Calculated properties

crystal & system & functional & remark & result \\
\hline
hydroxylated monoclinic HfO2(-111), with 2.3 terminal OH and 2.3 bridging OH per nm² & N atom (bonded to 3 F, and to Hf of the surface) of intact adsorbed NF3, coverage 0.76 per nm² & r2SCAN ΔSCF on r2SCAN+rVV10 geometries & not checked against measurements; at best metastable, as a reacted form is lower; less sure, as electrons probably drifted into a level that the hole pulls down & N 1s binding energy shift relative to N bonded to 3 F in gas-phase NF3 -1.71 eV; final-state term of ΔBE(N 1s) vs. gas-phase NF3 (reference N bonded to 3 F) -2.51 eV \\
WCl6 adsorbed at the bare (100) facet of TiN & molecular adsorbate, areal density 0.86 nm⁻² & rev-vdW-DF2 & the same calculation in r2SCAN+rVV10 missed its lab check; at best metastable, as a reacted form is lower in r2SCAN+rVV10 & energy of adsorption, negative when adsorption is favorable -3.63 eV \\
F substituting for one Al atom at a depth of 2.3 Å in Al-terminated θ-CuAl2(001) & relaxed F position: off-site & r2SCAN+rVV10 on rescaled rev-vdW-DF2 geometries & the same calculation in rev-vdW-DF2 missed its lab check on pure metals & E_sub (F from HF(g) − ½H2(g), Al to Al(s)) 0.23 eV; segregation energy relative to the equivalent site 4.7 Å below the surface (negative if this site is favored) 0.00 eV \\
gaseous EtCHO⁺ & doublet, cation of: propanal & ωB97X-D3(BJ) & - & Hirshfeld spin population of the CH fragment 0.18; Hirshfeld atomic spin population of oxygen 0.66 \\
Si(111), with one OH on each top Si atom & etch step (*Si)3Si(OH) + HF(g) → (*Si)3SiF + H2O(g) (HF replacing OH), 1.15 nm² cell & transition-state theory on RPBE//r2SCAN+rVV10 & r2SCAN+rVV10 missed its lab check on barriers & log10 r (r in s⁻¹ per free site) from the gas phase at 1 Torr, 25 °C -9.0; log10 r (r in s⁻¹ per free site) from the gas phase at 1 Torr, 250 °C -4.4; log10 r (r in s⁻¹ per free site) from the gas phase at 1 Torr, 600 °C -1.9; log10 of the surface reaction rate constant in s⁻¹ at 25 °C, from the adsorbed state -4.4; log10 of the surface reaction rate constant in s⁻¹ at 250 °C, from the adsorbed state 2.8; log10 of the surface reaction rate constant in s⁻¹ at 600 °C, from the adsorbed state 6.6 \\
clean α-Al2O3(0001) & Si atom (in Cl5Si2; bonded to 3 Cl and Si) of reacted Si2Cl6 (split into Cl5Si2 (on Al and O) and Cl (on Al)), θ = 0.73 nm⁻² & r2SCAN ΔSCF on r2SCAN+rVV10 geometries & not checked against measurements; other products may be lower & chemical shift ΔEb of the silicon 2p3/2 binding energy relative to silicon bonded to 3 chlorine atoms and to silicon in Si2Cl6 vapour -1.79 eV; Si 2p3/2 chemical shift in the initial-state approximation, referenced to silicon bonded to 3 Cl and one Si in the free Si2Cl6 molecule -0.68 eV; core-hole screening contribution to the Si 2p3/2 binding energy shift with respect to Si bound to 3 Cl and another Si in gaseous Si2Cl6 -1.11 eV \\
HfO2:(Ta,N) in the polar Pca2₁ phase, 12.5% cation-site Ta and 6.25% anion-site N & fully relaxed, single Hf28Ta4O60N4 SQS & PBEsol & not checked against measurements & a lattice parameter 5.216 Å; b-axis lattice parameter 4.999 Å; c 5.035 Å \\
Sn(iPr)(NMe2)3 adsorbed on bare Cu(111) & molecular adsorbate, areal density 0.67 nm⁻² & r2SCAN+rVV10 & partly dissociated, with a bond stretched by over 18%; at best metastable, as a reacted form is lower in r2SCAN+rVV10 & length of the shortest adsorbate-to-surface Sn-Cu bond 2.69 Å; length of the shortest adsorbate-to-surface N-Cu bond 2.00 Å; largest change in d(Sn–N) from the free to the adsorbed molecule 0.470 Å; largest change in d(Sn–C) from the free to the adsorbed molecule 0.056 Å; largest change in d(C–N) from the free to the adsorbed molecule 0.015 Å \\
gas-phase dissociation SiF(OEt)⁺ → Si(OEt) + F⁺ & - & ωB97M-V//ωB97X-D3(BJ) & not checked against measurements & ΔE_diss(0 K) 14.61 eV \\
non-crystalline In2O3 & O atom (bonded to 4 In; 3.42 Å from the defect) at an O vacancy holding one H (charge -1; as H on metal; the missing O was bonded to 3 In; nearest metals In at 1.8 Å, In at 1.9 Å, In at 2.2 Å, In at 3.5 Å and In at 3.5 Å) & r²SCAN & not checked against measurements; a learned potential made the glass; it may ionize in a larger cell; metals trap two of the electrons, and in HSE06 such forms are almost never as stable as charge +1; without the cell's charged background, about 0.2 eV higher per unit of positive charge; with the core hole its sign may differ & initial-state O 1s core-level binding energy shift relative to the O average in the defect-free film 0.14 eV; initial-state chemical shift of the O 1s XPS binding energy from the same atom's defect-free value -0.13 eV \\
non-crystalline InGaZnO4 & In atom (neighbours O at 2.03, 2.08, 2.09, 2.25 and 2.49 Å; nearest metal Ga at 3.23 Å; 4.23 Å from the defect) at an O vacancy (charge +1; the missing O was bonded to 1 In, 2 Ga and 1 Zn; nearest metals Ga at 1.8 Å, Zn at 2.1 Å, In at 2.3 Å, Ga at 2.3 Å and Ga at 3.4 Å) & HSE06 on r2SCAN geometries & not checked against measurements; a learned potential made the glass; it may ionize in a larger cell; this method's Ga and In couplings were 30 to 70% too small in two measured radicals; the isotropic part lacks core polarization; this form is never the stable one in HSE06 & isotropic ¹¹⁵In HFCC 249 MHz; principal ¹¹⁵In hyperfine coupling constant of least magnitude 244 MHz; ¹¹⁵In A-tensor principal value (middle by absolute value) 245 MHz; A_max(¹¹⁵In) (hyperfine principal value of largest magnitude) 257 MHz \\
Ti(0001) bearing 0.8 terrace Br per nm² & etch step *TiBr2 + *Br → TiBr3(g) (the Ti is an adatom, and takes Br from the terrace), surface unit cell of 1.19 nm² & rev-vdW-DF2//r2SCAN+rVV10 & not checked against measurements; its electronic state is in doubt; other bonds change too; r2SCAN+rVV10's magnetism here may be an artefact; the open-shell product is less sure & overall energy barrier, desorption included (largest energy rise from any state to any later state) 5.42 eV \\